Calculated properties

- SrPd3O6 [Cmmm]: DFT-r2SCAN worst-axis resistivity scaling figure of merit ρ0 × λ 690 ×10⁻¹⁶ Ω m²
- NiIr2Te4 [Fd-3m]: DFT-r2SCAN volume 23 Å^3/atom
- Rb3InSi5O12(OH)2 [Cc]: DFT-r2SCAN C44 23.0 GPa, C55 19.2 GPa, C66 45.8 GPa, C15 -1.1 GPa, C25 -7.0 GPa, C35 -16.2 GPa
- NaIn2PaTe4 [P2/m]: r²SCAN+rVV10 magnetic moment per atom 0.0 μ_B/atom
- BaLaCu2Si2 [P-3m1]: DFT-r2SCAN ωp 3.32 eV, vF,rms 5.42 ×10⁵ m/s, bulk resistivity × electron mean free path 26.2 ×10⁻¹⁶ Ω m², lowest plasma frequency ωp 0.84 eV, largest principal value of ωp 4.02 eV, resistivity scaling figure of merit ρλ for the best axis 18.1 ×10⁻¹⁶ Ω m²
- Zr3NiPt2ZnGa2 [Amm2]: DFT-r2SCAN DOS at the Fermi level (SOC included) 0.35 per eV per atom
- MgMn3Rh3P4 [P-6m2]: DFT-r2SCAN mean Mg Bader volume 5.7 Å³, mean Mn Bader volume 10.2 Å³, mean Rh Bader volume 16.6 Å³, mean P Bader volume 16.4 Å³
- Ca7Ge3N2 [Cmmm]: DFT-r2SCAN free-carrier plasma energy without interband screening 1.89 eV, minimum unscreened ħω_p over polarizations 0.46 eV, lowest plasmon energy 7.87 eV, fraction of incident sunlight absorbed by an opaque specimen 64 %, light transmittance τv of a 10 nm layer 39 %, energy width ΔE of the hyperbolic window 0.27 eV
- VP2O6 [C2/c]: r²SCAN+U antiferromagnetic ordering temperature 27 K, mean-field estimate of the ordering temperature 268 K, Weiss temperature θW -267 K, spin-wave bandwidth 46 meV, spin-wave velocity vsw (maximum) 17 km/s, minimum spin-wave velocity 2.3 km/s
- TlUCl4 [C2/c]: DFT-HSE06 calculated smallest direct gap 0.84 eV
- YbZnSn [P63mc]: DFT-r2SCAN L* (CIELAB colour) 81, CIELAB a* -7, CIELAB yellow-blue coordinate b* -3, chroma C* 8
- AcCuUS5 [C2/c]: r²SCAN+rVV10 principal EFG component Vzz at the Cu site 0.70 ×10²¹ V/m², (Vxx − Vyy)/Vzz at the Cu site 0.41, unsigned quadrupole coupling constant (QCC) of Cu 3.73 MHz, highest Cu NQR frequency 1.91 MHz, principal EFG component Vzz at the Ac site 37.9 ×10²¹ V/m², (Vxx − Vyy)/Vzz at the Ac site 0.28
- C8H7N3S2 [P2_12_12_1]: DFT-HSE06 calculated band gap 2.9 eV
- Ca2AuO2Cl [R-3m]: DFT-r2SCAN principal EFG component Vzz at the Ca site 5.67 ×10²¹ V/m², (Vxx − Vyy)/Vzz at the Ca site 0.00, unsigned quadrupole coupling constant (QCC) of Ca 5.60 MHz, highest Ca NQR frequency 1.20 MHz, principal EFG component Vzz at the O site 9.95 ×10²¹ V/m², (Vxx − Vyy)/Vzz at the O site 0.00
- Ca2PdAl [R3m]: r²SCAN+rVV10 volume 29 Å^3/atom
- PmSCl [P2_1/c]: r²SCAN+rVV10 principal EFG component Vzz at the S site -0.98 ×10²¹ V/m², (Vxx − Vyy)/Vzz at the S site 0.94, unsigned quadrupole coupling constant (QCC) of S 1.65 MHz, highest S NQR frequency 0.939 MHz, principal EFG component Vzz at the Cl site -4.86 ×10²¹ V/m², (Vxx − Vyy)/Vzz at the Cl site 0.78
- SrFeAgP [P4/nmm]: DFT-r2SCAN maximum sphere-projected spin moment 2.47 μB
- Ca2SnIrO6 [P2_1/c]: DFT-r2SCAN C46 0.7 GPa
- Sc4PdPt2Ag [R-3m]: DFT-r2SCAN energy width ΔE of the hyperbolic window 0.00 eV, ⟨ε2^inter⟩ (800–2500 nm) 26
- NaMgCoH6 [F-43m]: DFT-r2SCAN G-modulus 40.3 GPa, modulus of elasticity in tension 98.0 GPa, Poisson's ratio ν 0.22, D_calc 2.64 g cm⁻³, K 57.9 GPa, universal elastic anisotropy (AU) 0.02
- Rb2BeF4 [Pnma]: DFT-r2SCAN K/μ 1.92, speed of sound (longitudinal) 3.84 km/s, S-wave velocity VS 2.13 km/s, mean sound velocity vm 2.37 km/s, TD 278 K, κph,min 0.70 W m-1 K-1
- Mg6Ge2Si [Immm]: DFT-r2SCAN electron band mass 0.27 m_e
- C4H8CuN2O4 [P2_1/c]: DFT-HSE06 maximum absolute local magnetic moment on Cu (atomic-sphere integration) 0.73 μB
- Ti4InSnN2 [P-6m2]: DFT-r2SCAN electron occupation of the 5s subshell per tin atom 1.4, mean energy of the filled tin 5s states measured from the Fermi level -8.15 eV, electron occupation of the 5p subshell per tin atom 2.8, mean energy of the filled tin 5p states measured from the Fermi level -4.10 eV, electron occupation of the 2p subshell per nitrogen atom 4.1, mean energy of the filled nitrogen 2p states measured from the Fermi level -5.68 eV